{"formula": "zinc-blende Ge₀.₅Si₀.₅", "case": "substitutional copper on the germanium site, ordered model, charge -1, no free-carrier scattering", "xc": "r²SCAN + T-matrix and Boltzmann transport", "remark": "this method missed its lab check on dopants that give free carriers; rough, as its electronic state depends on the k-points; the real, disordered material conducts heat much less well; sensitive to a small gap between the defect's levels", "lattice thermal conductivity at 300 K (1e17 defects/cm³) [W/(m K)]": 125, "lattice thermal conductivity at 300 K (1e18 defects/cm³) [W/(m K)]": 108, "lattice thermal conductivity at 300 K (1e19 defects/cm³) [W/(m K)]": 70.8, "lattice thermal conductivity at 300 K (1e20 defects/cm³) [W/(m K)]": 29.5}
{"formula": "interstitial H near the interface of SiO2 on Si0.5Ge0.5(001) strained to Si", "case": "2.1 Å into the Si0.5Ge0.5 from interface 1, bonded to 2 Si at charge +1, bonded to 1 Si at charge -1", "xc": "HISS", "remark": "one site in one model; a metastable level in HSE06; includes a wider rearrangement of the stack; the same calculation in HSE06 missed its lab check", "transition level above valence band of Si0.5Ge0.5 (+1/0) [eV]": 0.59}
{"formula": "MoCl₄ + CH₃Cl abstraction channel of the gas-phase MoCl₅ + CH₃ reaction", "xc": "CCSD(T)//ωB97X-D3(BJ)", "remark": "the same calculation in ωB97M-V missed its lab check on transition metals' reaction enthalpies", "reaction enthalpy at 298 K [kJ/mol]": -169.0}
{"formula": "Sr₃Ti₂O₇ in the Ruddlesden-Popper structure with 2 substitutional Ca on the Sr sublattice per 2-formula-unit cell", "case": "lowest arrangement found, stress-free, space group Cc, the ideal Ruddlesden-Popper cell's axes a ≤ b, single domain at 0 K and fixed strain", "xc": "LDA", "remark": "the same calculation in r2SCAN+rVV10 missed its lab check; the cell is polar, so this may be a frozen ferroelectric's response", "permittivity between fields of ±1 MV/cm (along b)": 70.5, "polarization induced by 1 MV/cm (along b, in the stiffer sense) [μC/cm²]": 5.66, "energy density stored at 1 MV/cm (along b, in the stiffer sense) [J/cm³]": 2.73, "polarization induced by 1 MV/cm (along b, in the softer sense) [μC/cm²]": 6.64, "energy density stored at 1 MV/cm (along b, in the softer sense) [J/cm³]": 3.40}
{"formula": "a-InGaZnO₄", "case": "O atom (bonded to 1 In and 2 Ga; 3.12 Å from the defect) at interstitial H (charge -1; as H on metal; nearest metals In at 1.8 Å, Zn at 2.0 Å, Ga at 2.9 Å, Ga at 3.0 Å and Ga at 3.2 Å)", "xc": "HSE06 on r²SCAN geometries", "remark": "such values missed their lab check; a learned potential made the glass; usually not the lowest form at this charge; includes a lasting rearrangement of the glass", "quadrupole coupling C_Q of ¹⁷O [MHz]": 6.11}
{"formula": "amorphous In-Ga-Zn oxide (In:Ga:Zn = 3:2:1)", "case": "In atom (neighbours O at 2.03, 2.05, 2.10 and 2.10 Å; nearest metal Zn at 3.08 Å; 2.24 Å from the defect) at an O vacancy (charge +1; the missing O was bonded to 3 In; nearest metals In at 2.1 Å, In at 2.2 Å, In at 2.3 Å, Ga at 3.0 Å and Ga at 3.4 Å)", "xc": "HSE06 on r²SCAN geometries", "remark": "not checked against measurements; a learned potential made the glass; it may ionize in a larger cell; this method's Ga and In couplings were 30 to 70% too small in two measured radicals; the isotropic part lacks core polarization; this form is never the stable one in HSE06", "isotropic ¹¹⁵In hyperfine coupling [MHz]": 292, "principal ¹¹⁵In hyperfine value (smallest in size) [MHz]": 276, "principal ¹¹⁵In hyperfine value (middle in size) [MHz]": 278, "principal ¹¹⁵In hyperfine value (largest in size) [MHz]": 323}
{"formula": "bcc W(110)/Si/bcc W(110) junction with 12.3 Si atoms per nm²", "case": "listed from the bottom up, close-packed rows parallel", "xc": "PBEsol", "remark": "the same calculation in r2SCAN missed its lab check; an idealized interface", "work of separation (at the weakest cut) [J/m²]": 4.19}
{"formula": "amorphous HfO2 with 6.7 OH per nm²", "case": "MoO2Cl2 adsorbed on a full inhibitor layer of acetylacetone (enol) (bound by Hacac + OH* → C5H7O2* + H2O; 3.3 per nm²), 1.19 nm² cell, gas at 10 Pa", "xc": "transition-state theory on rev-vdW-DF2//r²SCAN+rVV10", "remark": "not checked against measurements; one patch of a glass that a learned potential made; with estimated vibrations", "log10 of the equilibrium fractional coverage by the intact molecule, ignoring reactions (400 °C)": -9.2}
{"formula": "rock salt AlN with In on 33.3% of the cation sites", "case": "stress-free, one quasi-random Al32In16N48 cell", "xc": "r2SCAN", "remark": "not checked against measurements", "lattice constant a [Å]": 4.291}
{"formula": "the reaction CH2C(C)CH* + O* → CHC(C)CH* + OH* on Mo(111)", "xc": "optB88-vdW//rev-vdW-DF2", "remark": "the same calculation in rev-vdW-DF2 missed its lab check", "activation barrier from the separately adsorbed reactants [eV]": 1.61}
{"formula": "CH2CHC adsorbed on Rh(211)", "xc": "rev-vdW-DF2", "remark": "this method missed its lab check", "formation energy (against CH4(g) and H2(g)) [eV]": 2.10}
{"formula": "originally clean (101̄0) surface of β-Si₃N₄ after replacement of 2 N with 3 O per site at a site density of 2.3 nm⁻²", "case": "1.32 nm² cell", "xc": "r²SCAN+rVV10", "remark": "a rebuilt layer, which a real surface needn't reach", "shift of the vacuum level from the unmodified surface (against the potential deep in the slab) [eV]": -0.26}